| Compound | Symmetry | Case | Theory | Remark | Result |
|---|---|---|---|---|---|
| titanium molybdenum nitride (TiMoN2) | P-6m2 | - | PET-OMat-S (machine-learned potential) | - | volume per atom 9.8 A^3/atom |
| calcium zinc oxide (CaZnO2) | P-4m2 | under biaxial strain of +0.75% in the (001) plane | rigid-ion Morse (force field) | doubtful: it relaxed to a cell whose proportions differ from the given one's by over 8% | frequency of the lowest Γ-point optical mode (negative values denote imaginary frequencies) 159.5 cm⁻¹ |
| GaB3SbAs3 | R3m | - | PET-OMat-S (machine-learned potential) | - | single-crystal elastic constant C44 59.78 GPa; Poisson's ratio νH in the Hill approximation 0.211; HV (empirical estimate) 10.24 GPa; polycrystalline longitudinal sound velocity 5.891 km/s; transverse elastic wave velocity in the polycrystal 3.564 km/s; Debye temperature ΘD from the average sound velocity 452.3 K |
| SnHfCaBaO6 | F-43m | - | LAK | doubtful: it includes the strain energy of another functional's geometry | ΔEf -3.07 eV per atom |
| gamma-Li3AsO4 | Pnma | under biaxial strain of +0.75% in the (001) plane | GGA-PBE | doubtful: the differences between the cells may be largely numerical noise or rounding | electron effective mass 0.62 m_e |
| Ti-Ag compound Ti3Ag | Pm-3n | - | rVV10 | doubtful: the average over energy may be far from the value at the Fermi level itself, and can even change the other way | near-Fermi-level density of states (DOS, window half-width ≈ 0.2 eV) 1.333 states/eV per atom |
| GaB3N3P | Pmm2 | at 8 gigapascals | rev-vdW-DF2 | - | volume per atom 10.1 A^3/atom |
| MnCoS2 | R-3m | +1% uniaxial strain along [0001] | GGA-PBEsol | - | unit-cell parameter a 3.410 Å; lattice parameter c 16.14 Å; theoretical density 5.457 g/cm^3; nearest-neighbor distance averaged over all atoms 2.348 Å; shortest S–X distance (X in the first shell) 2.309 Å; longest center-to-vertex distance in the S coordination polyhedron 2.464 Å |
| Pb2FeTaO6 | P4/mmm | - | GGA-PBEsol | - | magnetic moment per atom 0.41 Bohr magnetons per atom |
| CaBGeC | P4/nmm | - | GGA-PBEsol | doubtful | near-Fermi-level density of states (DOS, window half-width ≈ 0.2 eV) 0.408 states/eV per atom |
| FeSe | P4/nmm | - | optB88-vdW | not the ground state; doubtful | near-Fermi-level density of states (DOS, window half-width ≈ 0.2 eV) 0.707 states/eV per atom; average vF 2.501 10⁵ m/s |
| barium zirconium titanium oxide (Ba2ZrTiO6) | P4/mmm | [001]–[100] shear strain: +0.75% | GGA-PBE | - | electron effective mass 0.58 m_e |
| Hf-Ti compound HfTi3 | Imm2 | -2.4% axial strain in the [100] direction | GGA-PBEsol | - | unit-cell parameter a 2.919 Å; unit-cell parameter b 9.445 Å; lattice parameter c 5.178 Å; theoretical density 7.493 g/cm^3; nearest-neighbor distance averaged over all atoms 2.894 Å; shortest Ti–X distance (X in the first shell) 2.894 Å |
| zirconium sulfide (ZrS2) | - | free-standing 2D crystal | GGA-PBE | - | frequency of the lowest Γ-point optical mode (negative values denote imaginary frequencies) 142.3 cm⁻¹ |
| titanium tantalum silicide (Ti3TaSi4) | Pmmm | - | PET-MAD-S 1.6 (machine-learned potential) | - | ΔEf -0.45 eV per atom |
| magnesium lead oxide (MgPbO3) | R-3 | at 5 gigapascals | r2SCAN meta-GGA | - | theoretical density 7.877 g/cm^3; nearest-neighbor distance averaged over all atoms 2.058 Å; minimum distance from Pb to any other atom 2.107 Å |